BaSrO2 [R-3m], on the lattice of BaHgO2 / PBE+D3(BJ) / DOS within ~0.2 eV of E_F 0.879 states/eV per atom / Fermi-surface average of v_F 1.603 10⁵ m/s / C11 78.09 GPa / C12 40.37 GPa / C13 62.33 GPa / C33 135.8 GPa
AuCs2I6In [P4/mmm] / PBE+D3(BJ) / DOS within ~0.2 eV of E_F 0.125 states/eV per atom
CsCl-type RuTi / DFT (PBE) / DOS within ~0.2 eV of E_F 0.272 states/eV per atom / Fermi-surface average of v_F 6.330 10⁵ m/s / polycrystalline shear modulus in the Voigt-Reuss-Hill approximation 108.3 GPa / VRH-averaged elastic modulus E 278.2 GPa / C11 414.9 GPa / C12 115.1 GPa
H3HgNa [Pm-3m] / r2SCAN meta-GGA / DOS within ~0.2 eV of E_F 0.107 states/eV per atom
rock-salt cadmium telluride [Fm-3m] / RPBE / DOS within ~0.2 eV of E_F 0.434 states/eV per atom / Fermi-surface average of v_F 5.054 10⁵ m/s
Rh3Pb2S2 [R-3m] / optB88-vdW / DOS within ~0.2 eV of E_F 0.532 states/eV per atom
ordered ZrSe1.5Te0.5 [P3m1], same cell size and shape as W2Se3Te / optB88-vdW / DOS within ~0.2 eV of E_F 0.673 states/eV per atom
B4Cr3Ga [Pmmm], +3.6% biaxial strain in (001), no Poisson relaxation / DFT (PBEsol) / DOS within ~0.2 eV of E_F 0.611 states/eV per atom / energy difference ΔE with respect to the unstrained lattice 39.99 meV per atom / average in-plane normal stress (+ tensile, − compressive) 19.73 GPa
AsNbPTa [Imm2], +2% strain applied along the [100] axis / SCAN (remark: doubtful) / DOS within ~0.2 eV of E_F 0.140 states/eV per atom
GeO4W [P4/mmm] / r2SCAN meta-GGA / DOS within ~0.2 eV of E_F 0.542 states/eV per atom
CaCuO4Zr [I4mm] / DFT (PBEsol) (remark: doubtful) / DOS within ~0.2 eV of E_F 0.094 states/eV per atom
chromium nitride [P-6m2] / DFT (PBE) / DOS within ~0.2 eV of E_F 0.712 states/eV per atom / Fermi-surface average of v_F 3.284 10⁵ m/s
AlAsBiGa [R3m], under biaxial strain of +0.5% in the (11-20) plane / DFT-LDA / DOS within ~0.2 eV of E_F 0.066 states/eV per atom / energy difference ΔE with respect to the unstrained lattice 0.512 meV per atom / average in-plane normal stress (+ tensile, − compressive) 0.565 GPa
Ge2PbSi [R3m] / DFT (PBE) / DOS within ~0.2 eV of E_F 0.160 states/eV per atom / Fermi-surface average of v_F 6.080 10⁵ m/s
ordered InP0.5Sb0.5 [R3m], same cell size and shape as In2AsSb / PBE+D3 / DOS within ~0.2 eV of E_F 0.068 states/eV per atom
Al2PtTi [Pmc2_1] / DFT (PBEsol) / DOS within ~0.2 eV of E_F 0.753 states/eV per atom
Ru2Co [P-3m1], on the lattice of Ru2Pt / r2SCAN meta-GGA / DOS within ~0.2 eV of E_F 1.018 states/eV per atom / spin polarization near E_F -13.20 % / largest local magnetic moment (spin contribution) 2.037 μB
O6RuSr2Ta [P4/mmm] / DFT (PBEsol) / DOS within ~0.2 eV of E_F 0.269 states/eV per atom / spin polarization near E_F -33.53 % / largest local magnetic moment (spin contribution) 0.587 μB
tungsten trisulfide [Imma], under biaxial strain of -1% in the (010) plane / DFT (PBEsol) / DOS within ~0.2 eV of E_F 0.519 states/eV per atom / energy difference ΔE with respect to the unstrained lattice 2.311 meV per atom / average in-plane normal stress (+ tensile, − compressive) -1.909 GPa
N5VW4 [I4/m], same cell size and shape as Nb4VN5 / DFT (PBEsol) / DOS within ~0.2 eV of E_F 0.580 states/eV per atom / spin polarization near E_F 49.39 % / largest local magnetic moment (spin contribution) 1.731 μB
CuO2Sr [P4/mmm], same cell size and shape as CaCuO2 / DFT (PBEsol) / DOS within ~0.2 eV of E_F 0.174 states/eV per atom / Fermi-surface average of v_F 6.771 10⁵ m/s / polycrystalline shear modulus in the Voigt-Reuss-Hill approximation 101.6 GPa / VRH-averaged elastic modulus E 260.1 GPa / C11 403.3 GPa / C12 173.8 GPa
AuBi2Tl [P4/mmm] / PBE+SOC (remark: doubtful: the k-mesh, or the interpolation on it, may be too coarse) / DOS within ~0.2 eV of E_F 0.489 states/eV per atom / Fermi-surface average of v_F 6.830 10⁵ m/s
BGaNP [P3m1], P = 1 GPa / rev-vdW-DF2 / DOS within ~0.2 eV of E_F 0.151 states/eV per atom / Fermi-surface average of v_F 12.01 10⁵ m/s
Al4CuIr [P4/mmm] / DFT (PBEsol) / DOS within ~0.2 eV of E_F 0.418 states/eV per atom